Computed values

The reaction O-H* + Hf(OiPr)4 → O-Hf(OiPr)3* + iPrOH (Hf(OiPr)4 = tetraisopropoxohafnium) at a full inhibitor layer of bis(dimethylamino)dimethylsilane (bound by SiMe2(NMe2)2 + H* → SiC4H12N* + C2H7N; 1.7 per nm²) on amorphous HfO2 with 6.7 OH per nm² (1.19 nm² cell, gas at 10 Pa) was studied in transition-state theory on HSE06-D3(BJ)//r²SCAN+rVV10 (remark: not checked against measurements; a surface atom is drawn up, over an unknown barrier; crowded by its periodic images; from a constrained structure, not a true saddle; one patch of a glass that a learned potential made; the top may be a constrained point on the way into the layer; with estimated vibrations), where its log10 of the net rate per site in s⁻¹, ignoring competing reactions (150 °C) equals -8.3, its log10 of the net rate per site in s⁻¹, ignoring competing reactions (250 °C) equals -7.6 and its log10 of the net rate per site in s⁻¹, ignoring competing reactions (350 °C) equals -7.2. The reaction C4H7O2* + H2 → nPrCOOH + H* at a full inhibitor layer of butanoic acid (bound by nPrCOOH → C4H7O2* + ½ H2; 6.1 per nm²) on bare (111) face of copper (surface cell area 1.48 nm², p = 10 Pa) was studied in transition-state theory on optB88-vdW//r²SCAN+rVV10 (remark: r2SCAN+rVV10 missed its lab check on layers' densities and losses), where its log10 of the net rate per site in s⁻¹, ignoring competing reactions (150 °C) equals -5.2, its log10 of the net rate per site in s⁻¹, ignoring competing reactions (250 °C) equals -3.6, its log10 of the net rate per site in s⁻¹, ignoring competing reactions (350 °C) equals -2.6 and its log10 of the net rate per site in s⁻¹, ignoring competing reactions (450 °C) equals -1.8. Within transition-state theory on ωB97M-V//r²SCAN+rVV10, the reaction Ru(dmbd)(CO)3 → Ru(dmbd)(CO)2* + CO (Ru(dmbd)(CO)3 = tricarbonyl(2,3-dimethylbutadiene)ruthenium) on Si(100)-(2×1) surface with one NH2 and one H per dimer and all NH2 groups aligned on one side of the row (surface cell area 1.18 nm², p = 10 Pa) (remark: r2SCAN+rVV10 missed its lab check on sticking probabilities) is found to have a log10 of the net rate per site in s⁻¹, ignoring competing reactions (150 °C) of -12.8, a log10 of the net rate per site in s⁻¹, ignoring competing reactions (250 °C) of -10.5, a log10 of the net rate per site in s⁻¹, ignoring competing reactions (350 °C) of -8.9 and a log10 of the net rate per site in s⁻¹, ignoring competing reactions (450 °C) of -7.8. The reaction [C4H9S]* + MoCl5 → Cl* + [C4H9S]MoCl4 at a full inhibitor layer of butanethiol (bound by BuSH → C4H9S* + ½ H2; 6.1 per nm²), less one molecule per cell, on bare (110) face of tungsten (surface cell area 1.48 nm², p = 10 Pa) was studied in transition-state theory on rev-vdW-DF2//r²SCAN+rVV10 (remark: not checked against measurements; from a constrained structure, not a true saddle; the adsorbed precursor is ionized, so this holds only at about one per cell; the reference layer relaxed to a lower form; the top may be a constrained point on the way into the layer; with estimated vibrations), where its log10 of the net rate per site in s⁻¹, ignoring competing reactions (250 °C) equals 0.0, its log10 of the net rate per site in s⁻¹, ignoring competing reactions (400 °C) equals 1.9 and its log10 of the net rate per site in s⁻¹, ignoring competing reactions (550 °C) equals 1.5.